Task: estimate the CCSD(T)//ωB97X-D3(BJ) result for the gas-phase dissociative electron attachment e⁻ + Ti(OMe)4 → Ti(OMe)3⁻ + OCH3 (remark: not checked against measurements).
Answer: thermodynamic energy threshold E_thr at 0 K 4.04 eV

Q: What does rev-vdW-DF2 give for a cluster of 6 indium atoms on hydroxylated monoclinic HfO₂(1̄11) with terminal and bridging OH densities of 2.3 and 2.3 per nm² (unreacted with the surface) (remark: the same calculation in r2SCAN+rVV10 missed its lab check; the flat form isn't level)?
A: The energy of the heaped or upright form relative to the flat-lying form is -0.48 eV.

Q: What does r2SCAN with semicore states give for an O atom (bonded to 1 In and 3 Zn at 1.94 to 2.27 Å) in amorphous In-Ga-Zn oxide (In:Ga:Zn = 2:1:3) (defect-free, quenched sample 3) (remark: such values missed their lab check; a learned potential made the glass)?
A: The NQCC C_Q for ¹⁷O is 1.03 MHz.

Task: estimate the DFT (r2SCAN) result for SiGe (F-43m) with Zn on 6.25% of the Ge sites (1.5×10²¹ cm⁻³) (ordered alloy, periodic array of neutral dopants, at the undoped r2SCAN lattice, no spin-orbit coupling) (remark: not checked against measurements).
Answer: impurity potential seen by holes 0.36 eV from E_V at a crystal momentum transfer of 0.80 Å⁻¹ (rms matrix element × V_cell) 160 eV Å³